Simulation summary

Q: What does HSE06@PBE give for Hg₁₁Ga₄P₄Cl₁₆ in C2/m, #12 (+2% uniaxial strain along [001])?
A: The theoretical bandgap is 2.84 eV.

Q: What does DFT (PBEsol) give for a sheet of WMoSe4 (+2.25% uniaxial strain along a shortest lattice vector)?
A: The resulting in-plane strain in the transverse direction is -0.448 %.